Computed values

formula & case & functional & remark & min of the two reacting Hf-F distances at the TS [Å] & reacting Hf-F distance at the transition state (longer of two) [Å] & min of the two reacting Cl-Hf distances at the TS [Å] & reacting Cl-Hf distance at the transition state (longer of two) [Å] \\
\hline
HfO2 (amorphous, 6.7 surface F per nm²) & reaction F* + HfCl4 → Cl* + HfFCl3 at a full inhibitor layer of aniline (bound by aniline → aniline*; 3.3 per nm²), 1.19 nm² cell & r²SCAN+rVV10 & one patch of a glass that a learned potential made; the slab has a lower form & 1.97 & 2.96 & 2.52 & 2.89 \\